{"formula": "threefold-coordinated Si atom (neighbors Ge, O and Si) with Cl added near the interface of HfO2/SiO2 on Si0.75Ge0.25(001) biaxially strained to match Si", "case": "depth 0.6 Å in Si0.75Ge0.25 from interface 1, upper Si0.75Ge0.25(001)/SiO2 interface", "xc": "HISS", "remark": "one site in one model; shallow levels aren't counted; a lower structure may be missing", "q (E_VBM ≤ EF ≤ E_CBM, Si0.75Ge0.25) [e]": 0.00}
{"formula": "amorphous oxide of In and Zn in the atomic ratio 2:1", "case": "O atom (bonded to 3 In; 3.36 Å from the defect) at interstitial H (charge -1; as H on metal; nearest metals Zn at 1.6 Å, In at 2.1 Å, In at 3.1 Å, In at 3.6 Å and Zn at 3.6 Å)", "xc": "r²SCAN", "remark": "not checked against measurements; a learned potential made the glass; usually not the lowest form at this charge; without the cell's charged background, about 0.2 eV higher per unit of positive charge; with the core hole its sign may differ", "initial-state O 1s core-level shift (CLS) from the mean O binding energy in the defect-free film [eV]": -0.27, "initial-state O 1s core-level binding energy shift relative to the same atom in the defect-free structure [eV]": -0.08}